## Mn3Ni (P-4m2)
MACE-MPA-0 (machine-learned potential) results
ΔE_f: -0.05 eV per atom

## Sr2AsCl (R-3m)
r2SCAN results
direction-averaged hole mass m_h (harmonic mean): 0.713 m_e
shear modulus (VRH average): 19.31 GPa
isotropic Young's modulus in the Voigt–Reuss–Hill (VRH) scheme: 47.97 GPa
second-order elastic constant C11: 66.10 GPa
second-order elastic constant C12: 20.24 GPa

## high-pressure orthorhombic FeP4
BLYP results
computed band gap E_g: 0.73 eV
measured: FeP4 (monoclinic, P21/c): band gap 0.32 eV (300 K, thermal gap, twice the resistivity activation energy, resistivity vs temperature)

## UCoAl (P-62m), +1.5% biaxial strain in the (0001) plane
PET-OMat-S (machine-learned potential) results
volume per atom: 16.8 A^3/atom

## SrAgGe3 (I4mm)
BEEF-vdW results
volume per atom: 23.3 A^3/atom

## HfAu4Zn (F-43m), at the lattice parameters of HfCu4Zn
OFR2 results
density of states within about 0.2 eV of the Fermi energy: 0.206 states/eV per atom

## Hg3Ag (Pmm2)
PBEsol results
volume per atom: 20.6 A^3/atom

## C6H4BBrO2 (C2/c), -0.75% biaxial strain in the (001) plane
DD-r²SCANH results
computed direct band gap: 6.507 eV

## TaWMo2Se8 (Imm2)
rev-vdW-DF2 results
volume per atom: 20.9 A^3/atom

## Si3Se4 (C2/m)
TM results
density of states within about 0.2 eV of the Fermi energy: 0.311 states/eV per atom

## Fe3Co2PdNi6 (Pm)
SCAN results
density of states within about 0.4 eV of the Fermi energy: 0.775 states/eV per atom
spin polarization near the Fermi level: -63.62 %
maximum spin magnetic moment on a single atom: 3.055 Bohr magnetons

## LaFeO3 (R-3c), spins up-up-down-down
HSEsol results
maximum spin magnetic moment on a single atom: 3.909 Bohr magnetons
measured: LaFeO3 (Pnma): ordered moment 4.6 μB (for Fe)